Calculated properties

At the DFT (PBEsol) level, Nb5ZrCN5 (P4mm) shows an electronic density of states near the Fermi level (within about 0.4 eV) of 0.449 states/eV per atom.

According to DFT-LDA, VRuO4 (P21/c) has an electronic density of states near the Fermi level (within about 0.4 eV) of 0.840 states/eV per atom.

At the LAK level, Ti3NbO8 (C2/m) ((001) in-plane biaxial strain of +2.4%, no out-of-plane cell relaxation) (remark: doubtful) shows an electronic density of states near the Fermi level (within about 0.4 eV) of 0.372 states/eV per atom.

According to PBE+D3(BJ), NbMo3S8 (Pm) has an electronic density of states near the Fermi level (within about 0.4 eV) of 0.398 states/eV per atom.